Computed values

When a 2D slab of Hf3Zr2S10 (uniaxially strained by +1.5% along a shortest lattice vector, transverse dimensions unchanged) is calculated with PET-OMat-S (machine-learned potential), the energy relative to the unstrained cell is 1.987 meV/atom and the uniaxial stress, positive in tension is 1.069 N/m.
When TiTaC2 in Pmmn, orthorhombic (sheared by +3% between the [001] and [100] axes) is calculated with r2SCAN+rVV10, the density of states within about 0.2 eV of the Fermi level is 0.284 states/eV per atom, the energy relative to the unstrained cell is 7.736 meV/atom and the shear stress is 7.718 GPa.
When InN in F-43m, cubic is calculated with HSE, the calculated smallest direct gap is 0.362 eV. When it is measured, the band gap is 0.61 eV (zincblende, direct).
When HfZrO4 in Pc, monoclinic (-1.5% (100) biaxial strain) is calculated with GGA-PBE, the lattice constant a is 5.224 Å, the lattice constant b is 5.138 Å, the lattice constant c is 5.272 Å, the density is 7.946 g/cm³, the mean distance to the nearest neighbour is 2.078 Å and the shortest distance from O to its first shell of neighbours is 2.043 Å.
When gray As in R-3m (+2.4% uniaxial strain along [1-100]) is calculated with SevenNet-l3i5+D3(BJ) (machine-learned potential) (remark: without LO-TO splitting), the highest zone-center phonon is 229 cm-1. Experiment gives unstrained As (R-3m) a highest zone-centre phonon of 257 cm⁻¹ (A1g mode, crystalline As, Raman spectroscopy).
When SrCaTi2O6 in P4/mmm, tetragonal is calculated with GGA-PBE, the lattice constant a is 3.916 Å, the lattice constant c is 7.828 Å, the density is 4.419 g/cm³ and the mean distance to the nearest neighbour is 2.112 Å.
When a 2D slab of HfTiS4 is calculated with HSE, the ionization potential is 6.66 eV.
We ran GGA-PBEsol on RbMnPBr in Cc, monoclinic (remark: not the ground state) and found that its formation energy is -0.53 eV/atom.
We ran WC on Sr2PdO3 in Immm, orthorhombic (uniaxially strained by +1% along [001]) and found that its energy relative to the unstrained cell is 1.061 meV/atom and its uniaxial stress, positive in tension is 2.381 GPa.
We ran MACE-MPA-0 (machine-learned potential) on YAlO3 in R-3c, rhombohedral (under an applied pressure of 4 GPa) and found that its enthalpy relative to the R32 structure is -224.7 meV/atom.
We ran GGA-PBEsol on cubic K3Sb (under an applied pressure of 1.5 GPa) and found that its calculated smallest direct gap is 1.210 eV. In experiments on K3Sb (cubic, Fm-3m), the band gap is 1.4 eV (p-type).
When TaVWC2 in R3m, rhombohedral (using the HfVWC2 cell parameters) is calculated with GGA-PBEsol, the calculated band gap is 0.00 eV.